DFT results

[PBEsol] molybdenum interfacial diffusion at the coincidence-lattice interface of Rh(111) against Al-terminated Al2O3(0001) in its α phase, matched at 3:1 surface cells, rotated by 30°, Al2O3 strained by -2.2% and -2.2% (remark: the same calculation in r2SCAN missed its lab check; an idealized interface; the cell's two interfaces act on each other across the thin layer): migration barrier of the pair of substitutional Mo and a vacancy on Rh sites (along [-101]) = 2.00 eV, migration barrier of the pair of substitutional Mo and a vacancy on Rh sites (along [1-21]) = 2.00 eV